Calculated properties

According to r²SCAN, Sr2RhAgN (strontium rhodium silver nitride) (space group P4/mmm) has a bulk elastic modulus of 69 GPa.